Simulation summary

Calculations on a surface Si atom (bonded to 3 O, and to O of the adsorbate; 1.6 Å below the adsorbate-free surface's top heavy atom) beside reacted Hf(OEt)4 (split into C6H15HfO3 (on O) and C2H5O (on Si)) on amorphous SiO2 with 4.1 OH per nm² (coverage 0.34 per nm²) with r2SCAN on r2SCAN+rVV10 geometries (remark: one small patch, and a learned potential made the glass; the surface is metastable, as it has a lower form; other products may be lower) yield an initial-state Bader charge of Si (no core hole) of 3.23 e and a Bader charge on Si in the core-hole state, including the charge of the hole of 3.49 e.
Calculations on a surface Si atom (bonded to 3 Si, and to Ti of the adsorbate; 0.1 Å below the adsorbate-free surface's top heavy atom; one of 2 alike) beside reacted TiBr4 (split into Br3Ti (on Si) and Br (on Si)) on clean Si(100)-p(2×2) surface with asymmetric dimers (coverage 0.85 per nm²) with r2SCAN on r2SCAN+rVV10 geometries (remark: other products may be lower) yield an initial-state Bader charge of Si (no core hole) of -0.12 e, a Bader charge on Si in the core-hole state, including the charge of the hole of -1.21 e and a full span of initial-state Si 2p3/2 XPS shifts within the set of like atoms (highest − lowest) of 0.16 eV.